According to rVV10, Al3GaSe8 (#1) has a volume per atom of 26.5 Å³/atom.
At the AM05 level, TiSi3O8 (P-4) shows a volume per atom of 17.8 Å³/atom.
At the r2SCAN level, V2Al (#63) shows a volume per atom of 13.8 Å³/atom.
At the r2SCAN level, InFeB2O6 (R-3) (+2% uniaxial strain along [11-20]) (remark: not the ground state) shows a volume per atom of 9.8 Å³/atom.
At the r2SCAN level, K2Al2Se3Te (#5) shows a volume per atom of 30.7 Å³/atom.
According to PET-OMat-S (machine-learned potential), Al6PAs2Sb3 (P3m1) (+0.75% biaxial strain in the (0001) plane) has a volume per atom of 26.6 Å³/atom.
At the PET-OMAD-S (machine-learned potential) level, NaLiV2S4 (#164) shows a volume per atom of 14.9 Å³/atom.
According to PET-OMAD-S (machine-learned potential), TiV2CN2 (#107) has a volume per atom of 8.9 Å³/atom.